Crystal; Symmetry; Case; Method; Remark; Theoretical energy gap [eV]
CuInGeS4; I-4; -; WC; -; 1.15
Au4InSb3; Cmmm; -; BEEF-vdW; -; 0.00
zinc blende Si0.5Sn0.5; -; +1.5% biaxial strain in (111), no Poisson relaxation; rMS-RPBEl; -; 0.48
InGa6N7; R3m; -; DFT (PBEsol); -; 0.70
Rh2Ni3; Immm; +1.5% biaxial strain in (001), no Poisson relaxation; DFT (PBEsol); -; 0.00
O1-nickel dioxide; P-3m1; -; HSE06+D3; doubtful: the k-points may have missed a band edge, or a crossing of bands; 2.66
MoW2Al6; C222; at p = 6 GPa; TM; -; 0.00
LiSc2OsO6; P21/c; +0.5% equibiaxial strain in (001); HSE06 hybrid DFT; -; 1.94
Cs4RbAuO2S; P4/mmm; -; rSCAN; -; 1.45
Fe5Al3; Im-3m; -1% equibiaxial strain in (001); HSE06 hybrid DFT; -; 0.00
Zn2SbTi3O8; R-3m; -1% equibiaxial strain in (10-10); r2SCAN meta-GGA; -; 0.00
In2GaAl2BAs6; P1; Cm ordered phase, 50% dissimilar pairs; HSE06 hybrid DFT; -; 0.75
TaNbI6Br2; C2; [010] axis strained uniaxially by +0.75%; r2SCAN+D3(BJ); -; 0.55
ZrTa3Ge2; Fmm2; -; r2SCAN meta-GGA; -; 0.00
L12 ZrIr3; Pm-3m; -; r2SCAN meta-GGA; -; 0.00
CoFe2Ni9; P4/mmm; -; r2SCAN meta-GGA; -; 0.00
CaVCrB6; Imm2; -1.6% equibiaxial strain in (001); HSE06 hybrid DFT; -; 0.00
urea phase IV (CH4N2O); -; at p = 0.5 GPa; r2SCAN+D3(BJ); -; 6.02
CaScAg2Ge2; P-3m1; -; DFT (PBEsol); -; 0.00
Ag2Al2STe3; P1; P1 ordered phase, 50% dissimilar pairs; DFT (PBEsol); -; 1.10
Ti2Ni4ZnAl; P-3m1; [1-100] axis strained uniaxially by -3.6%; HSE06 hybrid DFT; -; 0.00
LaPdPb; P-6m2; -; HSE06 hybrid DFT; -; 0.00
Mn2FeNi9; P-3m1; -; DFT (PBEsol); -; 0.00
USrO4; R-3m; -; HSE06 hybrid DFT; -; 3.57
LaLi2Au3; P4/mmm; -; HSEsol; -; 0.00
PdTeO3; P21/m; -1% equibiaxial strain in (001); GW (G₀W₀@r2SCAN); -; 1.61
Ca2IrInO6; C2/m; on the lattice of Sr2IrInO6; vdW-DF-C09; -; 0.00
ordered NiSi1.5Ge0.5; Pn-3m; -; r2SCAN meta-GGA; -; 0.00
Hf2PtGe; P21/m; +1.5% biaxial strain in the (001) plane, other dimensions held; r2SCAN meta-GGA; -; 0.00
YCuSnS3; P21/m; -; SCAN; -; 1.58
CsAg2P; I41/amd; on the lattice of CsAu2P; DFT (PBEsol); -; 1.05
Ba5SrTi4O14; Amm2; at 1.5 GPa; HSE06 hybrid DFT; -; 3.40